According to DFT-r2SCAN, a neutral O vacancy (site 2 of 2) in Ca5VO6 in C2/m (36-atom cell) (remark: not the ground state) has a total magnetic moment per cell of 9 Bohr magnetons and a maximum atom-resolved spin moment of 2.494 Bohr magnetons.
At the DFT-r2SCAN level, a N atom occupying an O lattice site (site 4 of 4) in orthorhombic O7 Si2 Sr1 V1 in Cmcm (1 out of 28) shows a unit-cell edge length a of 5.303 angstrom, a b lattice parameter of 14.66 angstrom, a length of lattice vector c of 7.025 angstrom, an avg. dopant–NN distance of 1.688 angstrom and a change in average atomic volume of 0.241 %.
At the optB88-vdW level, a two-dimensional (2D) nanosheet of tetragonal Cl1 Fe1 Mo1 O4 in P4/nmm (2L) (remark: not the ground state) shows a cleavage energy Ecl of 0.6 J/m².
At the DFT-r2SCAN level, a (110)-oriented surface of lautite (CuAsS) (thickness t = 7.1 Å) (remark: doubtful: it includes the strain energy of another functional's geometry) shows a specific surface energy of 0.6 J/m².
According to HSE06@PBE, a Bi atom occupying a Ca lattice site in orthorhombic CaCl₂ in Pnnm (1 out of 8) has a calculated largest eigenvalue gap in the neighborhood of the Fermi level of 3.095 eV, a calculated highest occupied to lowest unoccupied eigenvalue gap of 1.707 eV, a total magnetic moment per cell of 1 Bohr magnetons and a maximum atom-resolved spin moment of 0.324 Bohr magnetons. In experiments on undoped CaCl2 (Pnnm), the band gap is 10.5 eV (single crystal, XPS and quantum yield).
According to DFT-HSE06, monoclinic Ca5 S4 Se1 in C2/m has a volume per atom of 24 Å³/atom.
At the DFT-HSE06 level, Ba3LaO4 in I4/mmm shows a calculated energy band gap of 0.0 eV.
According to SCAN+rVV10, monoclinic Co2 La1 Y1 in C2 has a mean density of states in a window of roughly ±0.4 eV centred on EF of 1.107 states/eV per atom.
At the DFT-r2SCAN level, orthorhombic Ge2 Hf2 Mo1 Ta1 in Pmc2₁ shows a density of 12.32 g cm⁻³, an average nearest-neighbor distance ⟨dNN⟩ of 2.647 angstrom, a unit-cell edge length a of 3.564 angstrom, a b lattice parameter of 8.435 angstrom, a length of lattice vector c of 6.988 angstrom and a mean nearest-neighbour (NN) distance of molybdenum for a coordination number of 6 of 2.673 angstrom.
At the DFT-PBEsol level, neutral antisite Hf on the Ir sublattice in tetragonal Co2 Fe1 Ga2 Hf1 Ir2 in P-4m2 (vs. pure elements, 32 atoms/cell) shows a ΔEf of 1.9 eV.
At the BEEF-vdW level, a Co atom occupying an Au lattice site in tetragonal Au2 Nb3 in I4/mmm (25% Co substitution) shows a mean density of states in a window of roughly ±0.4 eV centred on EF of 0.902 states/eV per atom.
According to DFT-HSE06, a Sb atom occupying an In lattice site (6-fold site) in rhombohedral In3 Se4 in R-3m (1 out of 12) has a mean density of states in a window of roughly ±0.4 eV centred on EF of 0.230 states/eV per atom.
At the DFT-r2SCAN level, MgCdGe2P4 in I-4 shows a unit-cell edge length a of 5.762 angstrom and a length of lattice vector c of 10.72 angstrom.
At the DFT-r2SCAN level, a Ni atom occupying a Hf lattice site (4-fold site) in tetragonal Hf3 Si2 in P4/mbm (1 out of 18) shows a unit-cell edge length a of 6.930 angstrom, a length of lattice vector c of 3.671 angstrom, an average distance from the dopant site to its 4 nearest neighbors of 2.721 angstrom and a change in average atomic volume of -1.712 %.
At the DFT-r2SCAN level, a slab model of the (100) surface of Mg1 S3 Y2 (~8 Å thick ({110} of the parent cubic lattice), outermost Y replaced by Sc) shows a mean density of states in a window of roughly ±0.2 eV centred on EF of 0.537 states/eV per atom.
According to MACE-MPA-0 (machine-learned potential), rhombohedral C3 Hf2 N1 Ti2 in R-3m has a volume per atom of 11 Å³/atom.
At the r²SCAN+rVV10 level, monoclinic Hf1 S1 Se3 Sn1 in Pm shows an E_f of -1.0 eV per atom.
At the SG4 level, a neutral native Au interstitial in tetragonal As1 Au3 Ba2 Sn4 in P-4m2 (calculated in a cell of 30 atoms) shows a mean density of states in a window of roughly ±0.4 eV centred on EF of 0.364 states/eV per atom.
At the DFT-PBEsol level, neutral antisite Hf on the Ru sublattice in tetragonal Ge2 Hf2 Ru1 in P4/mbm (vs. pure elements, 30 atoms/cell) shows a ΔEf of 1.8 eV.
At the DFT-r2SCAN level, a Cd atom occupying a Zn lattice site in orthorhombic Mg5 Zn1 in Pmmm (1 out of 12) shows a mean density of states in a window of roughly ±0.4 eV centred on EF of 0.365 states/eV per atom.
At the DFT (LDA) level, tetragonal Ga1 Se2 Tl1 in I4/mcm (remark: doubtful: it includes the strain energy of another functional's geometry) shows an E_f of -0.5 eV per atom.
At the optB86b-vdW level, In4Al4S7I in Cm (far pair) shows a mean density of states in a window of roughly ±0.4 eV centred on EF of 0.057 states/eV per atom.
At the DFT-r2SCAN level, the (11-20) trigonal Co1 Cu6 Ni1 surface in P3m1 (thickness t = 5.0 Å) shows a specific surface energy of 2.0 J/m².
At the DFT-HSE06 level, SnGe3 in Cmcm shows a mean density of states in a window of roughly ±0.2 eV centred on EF of 0.011 states/eV per atom.